Simulation summary

Compound; Symmetry; Method; Calculated lowest direct bandgap [eV]
PbCdF6; R-3; DD-r2SCANH; 6.928
CuPN2; I-42d; DFT-HSE06; 3.659